Computed values

ordinary carbon-carbon bond near the boundary between SiO2 and the polar faces of the 4H polytype of SiC (model 4), 1.1 Å into the 4H-SiC from interface 1, the Si face, (0001), of 4H-SiC against SiO2, total charge +1, reaction: among the atoms of C-H-C, a step that breaks C-H and forms C-C and O-H / r²SCAN (remark: one path at one site in one model; a more direct path may be much lower; not checked against measurements) / forward barrier: 1.57 eV